Calculated properties

Ta-Co compound Ta₈Co [I4/mmm], (110) facet, 6.8 Å film by r²SCAN+rVV10 (remark: doubtful: it includes the strain energy of another functional's geometry) → E_surf 3.06 J m⁻²
Pb₆Se₅Te [P-3m1], (10-10) facet, 3.8 Å film by MS0 (remark: doubtful: it includes the strain energy of another functional's geometry) → E_surf 0.41 J m⁻²
Sc-Ag-In compound Sc₃AgIn₂ [P4/mmm], (110) facet, 7.1 Å film by rMS-RPBEl (remark: doubtful: it includes the strain energy of another functional's geometry) → E_surf 1.05 J m⁻²
Pb₄S₃Se [Pmmn], (100) facet, 10.5 Å film by DFT-PBEsol → E_surf 0.53 J m⁻²
Ti-Ta-W-Al compound TiTaWAl [P4mm], (110) facet, 9.2 Å film by r²SCAN+SOC → E_surf 2.46 J m⁻²
Mg₂GeSiO₆ [P2₁/c], (010) facet, 10.1 Å film by r²SCAN+rVV10 → E_surf 1.79 J m⁻²
zirconium palladium germanide ZrPdGe [P2₁/m], (010) facet, 7.9 Å film by PET-OMAD-S (machine-learned potential) → E_surf 2.08 J m⁻²
zirconium tantalum carbide Zr₃Ta₂C₅ [C2/m], (100) facet, 4.7 Å film by DFT-PBEsol → E_surf 4.48 J m⁻²
BaB₆ (barium hexaboride) [Pm-3m], (110) facet, 9.0 Å film by PBEsol+D3 (remark: doubtful: it includes the strain energy of another functional's geometry) → E_surf 3.02 J m⁻²
Al₃InN₂As₂ [P3m1], (11-20) facet, 9.1 Å film by DFT-HSE06 (remark: doubtful: it includes the strain energy of another functional's geometry) → E_surf 0.26 J m⁻²
Ba5Sr4 [I4/mmm], (100) surface, 14.3 Å film by DFT-PBEsol → E_surf 0.38 J m⁻²
TlCO₂H [Pnna], (001) facet, 5.8 Å film by r²SCAN+SOC (remark: doubtful: it includes the strain energy of another functional's geometry) → E_surf 0.22 J m⁻²